- GaN, substitutional Ge on the Ga site adjacent to substitutional Li on the Ga site, net spin moment: 1 μB for charge 0, 0 μB for charge -1: DFT-HSE06 (remark: such energies were too low in their lab check) vertical emission energy if radiative (electron capture at charge 0) 1.60 eV, vertical photoionization energy (electron release from charge -1) 3.00 eV, vertical emission energy if radiative (hole capture at charge -1) 0.22 eV, vertical photoionization energy (hole release from charge 0) 1.61 eV
- Mg diffusion along the coincidence interface of Cu(111) with two sheets of graphene, 12:13 coincidence cell, 16.1° rotation, graphene strained -1.5% and -1.5%: rev-vdW-DF2 (remark: the same calculation in r2SCAN missed its lab check; an idealized interface) migration barrier of the pair of substitutional Mg and a vacancy on Cu sites (along [-101]) 0.60 eV, migration barrier of the pair of substitutional Mg and a vacancy on Cu sites (along [1-21]) 0.60 eV, migration barrier of the Mg interstitial or interstitialcy (along [-101]) 0.22 eV, migration barrier of the Mg interstitial or interstitialcy (along [1-21]) 0.22 eV
- α-cristobalite SiO2(101) with 4.9 single silanols per nm², reaction O-Ni(C5H5)* + H2S → O-Ni(SH)* + CpH (co-reactant's ligand exchange; following O-H* + NiCp2 → O-Ni(C5H5)* + CpH; the grafted Ni is bonded to one O of the surface), 1.63 nm² cell: transition-state theory on ωB97M-V//r2SCAN+rVV10 (remark: r2SCAN+rVV10 missed its lab check on barriers; a spin crossing wasn't calculated) log10 of the rate constant of crossing the barrier in s⁻¹ (from the adsorbed state, 300 °C) -0.1, log10 of the rate constant of crossing the barrier in s⁻¹ (from the adsorbed state, 400 °C) 1.8
- aqueous reaction H6F2O4Si4 (SMILES F[Si]1(F)O[SiH2]O[SiH2]O[SiH2]O1) + H3PO4 → SiF2(OP(O)(OH)2)(OSiH2OSiH2OSiH2OH), pure water as a continuum only, non-dissociated solutes at 1 mol/L: DLPNO-CCSD(T)/CBS//B3LYP-D4 plus ωB97M-V/SMD solvation (remark: checked against only a few measurements) Gibbs energy of reaction at 25 °C 40.0 kJ/mol
- bare monoclinic HfO2(-111), C atom (in C11H10Co2O5; bonded to O and Co, and to Hf of the surface) of the adsorbed product of the step CCTBA → CO* + C11H10Co2O5* (CCTBA dissociates at its Co-C bond), coverage 0.76 per nm²: HSE06 ΔSCF on r2SCAN+rVV10 geometries (remark: its lab check passed, but had no case like this; the product may have lower forms; less sure, as electrons probably drifted into a level that the hole pulls down) core-level C 1s binding energy (from the vacuum level of the adsorbate-free surface, calibrated to one measured line) 292.76 eV
- TaSi2 (P6222, no. 180), B trapped at a vacancy of Ta: RPBE on rescaled r2SCAN geometries (remark: not checked against measurements) log10 of the vacancies per host atom needed to trap half of the B (100 °C) -9.1, log10 of the vacancies per host atom needed to trap half of the B (400 °C) -5.5, log10 of the vacancies per host atom needed to trap half of the B (800 °C) -3.8
- SiGe:V (F-43m, [V] = 1.5×10²¹ cm⁻³, 6.25% of the Si sublattice), ordered alloy supercell, periodic charge-neutral doping, pristine r2SCAN lattice constants, SOC not included: LAK on r2SCAN geometries (remark: the same calculation in HSE06 missed its lab check) calculated change in the band gap on doping (between the host-like band edges) 0.162 eV
- wurtzite-phase Ga0.67Sc0.33N(0001) layer between two copper (111) contacts held at the same potential, sharp-interface monodomain model, 8 cation planes, ordered supercell with zigzag minority-cation chains, Cu (fcc, Fm-3m) strained to the film's in-plane cell: r2SCAN+rVV10 (remark: not checked against measurements) out-of-plane zero-field polarization of the structure in the film's middle (counted from the layered hexagonal structure) 114.9 μC/cm², electric displacement field in the film's middle 115.0 μC/cm², out-of-plane strain in the film's middle (relative to the bulk at the same in-plane lattice) 0.1 %, mean out-of-plane polar cation-anion offset in the bulk 0.58 Å
- clean Mo(110) surface, gain peak (mostly the C-C stretch of CH bonded to two C and Mo) in the infrared difference spectrum (after less before, reacting groups only, field normal to the surface, 20 cm-1 line width) of the step aniline → NHPh* + H* (aniline dissociates at a bond to H), slab model with a cell area of 1.1 nm²: r2SCAN+rVV10 (remark: not checked against measurements; the product may have lower forms) infrared intensity gained (per cell, as that of one line of the same height) 1.5 km/mol
- Ga2O3 in the amorphous state, O atom (bonded to 3 Ga; 2.36 Å from the defect) at an O vacancy with one H 2.6 Å away (charge -1; as H on metal; the missing O was bonded to 4 Ga; the metals nearest to the vacant site are Ga at 1.5 Å, Ga at 1.8 Å, Ga at 2.3 Å, Ga at 2.3 Å and Ga at 3.3 Å): DFT-r2SCAN (remark: not checked against measurements; a learned potential made the glass; metals trap two of the electrons; without the cell's charged background, about 0.2 eV higher per unit of positive charge; with the core hole its sign may differ) initial-state O 1s binding-energy shift (relative to its element's mean in the defect-free film) -0.17 eV, initial-state O 1s binding-energy shift (relative to the same atom without the defect) -0.44 eV
- AlN, substitutional Cd on the Al site, charge 0, spin 1/2, about C3v symmetry, nucleus: Cd with 4 N at 2.12 to 2.26 Å, part of the defect, 2.26 Å from the atom with the most spin: DFT-HSE06 (remark: the isotropic part lacks core polarization) principal ¹¹¹Cd hyperfine value (smallest in size) 317 MHz, principal ¹¹¹Cd hyperfine value (middle in size) 488 MHz, principal ¹¹¹Cd hyperfine value (largest in size) 488 MHz
- rhombohedral LaAlO3 (R-3c), Rh on Al's site: DFT-HSE06 (remark: less sure for a partly filled d or f shell; r2SCAN misplaces the host's 4f levels; the host's gap may be too narrow) transition level above valence band (+2/+1) 0.70 eV, transition level below conduction band (+2/+1) 4.78 eV, transition level above valence band (+1/0) 1.45 eV, transition level below conduction band (+1/0) 4.03 eV, transition level above valence band (0/-1) 4.48 eV, transition level below conduction band (0/-1) 1.00 eV
- I/Ge(100), coverage 9.4 I nm⁻², adsorbed on the clean p(2×2) buckled-dimer reconstruction, in-plane supercell area: 1.28 nm2: HSE06//r2SCAN+rVV10 (remark: a rebuilt layer, which a real surface needn't reach; r2SCAN+rVV10 missed its lab check on level shifts) highest occupied level of the slab's upper half (relative to vacuum) -6.33 eV, lowest unoccupied level of the slab's upper half (relative to vacuum) -4.89 eV
- fluorinated ZnO(10-10) in the wurtzite structure, 11.9×10¹⁴ F/cm², ligand transfer F* + SiI(CH3)3 → I* + SiF(CH3)3, which hands I to a top Zn atom (originally bonded to 4 F and 1 O), in-plane supercell area: 1.34 nm2: r2SCAN+rVV10 (remark: this method missed its lab check on barriers; a higher saddle may lie on the way; the surface is metastable, as it has a lower form) activation barrier (from the adsorbed state) 0.43 eV, transition-state energy (relative to the separated reactants) -0.41 eV, reverse barrier (from the adsorbed products) 1.50 eV
- amorphous Si2N2O surface bearing 1.7 NH2 groups, 3.4 OH groups and 3.4 NH groups per square nanometer, etch step (*N)(*O)2Si(NH2) + HF(g) + NH3(g) → (*N)(*O)SiF(NH2) + *OH + NH3(g) (HF breaking the Si-O back bond, with NH3 as the proton's relay), central Si with r(Si–O) = 1.63, 1.64 Å and r(Si–N) = 1.71, 1.72 Å before reaction, scissile bond 1.63 Å, A_cell = 1.18 nm²: rev-vdW-DF2//r2SCAN+rVV10 (remark: not checked against measurements; a proton is already shared or passed in the adsorbed state; one patch of a glass that a learned potential made; one site of one small amorphous model; other bonds change too; the surface is metastable, as it has a lower form) co-adsorption energy of both molecules before reaction (negative if bound) -1.67 eV
- non-crystalline In-Ga oxide of metal composition In:Ga = 2:1, Ga atom (bonded to 5 O at 1.88 to 2.02 Å), non-defective cell, melt-quench realization 6: r2SCAN with semicore states (remark: such values missed their lab check; a learned potential made the glass) quadrupole coupling C_Q of ⁷¹Ga 9.0 MHz